{"compound": "a single Al adatom at a B step (with a triangular microfacet), with Cu in every second site of its edge, of Al(111)", "method": "GGA-PBEsol", "remark": "the same calculation in r2SCAN+rVV10 missed its lab check on metal adatoms; the added element's arrangement is assumed", "adsorption energy at the step foot, relative to the free atom (negative = bound) [eV]": -3.558}
{"compound": "Pd monomer at an A step (square microfacet) on Au(111)", "method": "GGA-PBEsol", "remark": "the same calculation in r2SCAN+rVV10 missed its lab check on metal adatoms", "adsorption energy at the step foot, relative to the free atom (negative = bound) [eV]": -4.021}